Crystal	Symmetry	Case	Functional	Isotropic hyperfine parameter A_iso of ¹⁴N [MHz]	¹⁴N dipolar HFCC A_dip (A∥ = A_iso + 2A_dip) [MHz]	¹⁴N nuclear quadrupole coupling constant [MHz]	net unpaired spin inside the atomic Voronoi polyhedron [electrons]
wurtzite AlN	P63mc	Fe on Al's site, charge 0, spin 5/2, about C3v symmetry, nucleus: N with 3 Al at 1.88 Å and 1 Fe at 1.97 Å, 1.97 Å from the atom with the most spin	DD-PBE0 on HSE06 geometries	4.08	0.92	0.28	0.172